Calculated properties

Task: estimate the r2SCAN meta-GGA result for CoCuSi2Y (space group I-4m2).
Answer: reflectance (450 nm) 45 %, reflectance (550 nm) 44 %, reflectance (633 nm) 55 % and reflectance (650 nm) 55 %

Q: What does r2SCAN meta-GGA give for Ag2AlSc2 (space group Cmmm)?
A: The reflectance (450 nm) is 49 %, the reflectance (550 nm) is 57 %, the reflectance (633 nm) is 60 % and the reflectance (650 nm) is 60 %.

Task: estimate the r2SCAN meta-GGA result for Ga3Sn (space group I4/mmm).
Answer: reflectance (450 nm) 89 %, reflectance (550 nm) 89 %, reflectance (633 nm) 87 % and reflectance (650 nm) 86 %

Q: What does r2SCAN meta-GGA give for Au2CaLaZn2 (space group P-3m1)?
A: The reflectance (450 nm) is 54 %, the reflectance (550 nm) is 55 %, the reflectance (633 nm) is 60 % and the reflectance (650 nm) is 61 %.

Q: What does r2SCAN meta-GGA give for Ni2Cu8Au (space group C2/m)?
A: The reflectance (450 nm) is 59 %, the reflectance (550 nm) is 64 %, the reflectance (633 nm) is 68 % and the reflectance (650 nm) is 68 %.

Task: estimate the r2SCAN meta-GGA result for CaCu6Pd6 (space group Immm).
Answer: reflectance (450 nm) 51 %, reflectance (550 nm) 55 %, reflectance (633 nm) 59 % and reflectance (650 nm) 60 %

Q: What does r2SCAN meta-GGA give for BaGa2Si2Sr2 (space group Immm)?
A: The reflectance (450 nm) is 42 %, the reflectance (550 nm) is 43 %, the reflectance (633 nm) is 40 % and the reflectance (650 nm) is 39 %.

Q: What does r2SCAN meta-GGA give for Ge2LaPdZn (space group I-4m2)?
A: The reflectance (450 nm) is 52 %, the reflectance (550 nm) is 49 %, the reflectance (633 nm) is 48 % and the reflectance (650 nm) is 49 %.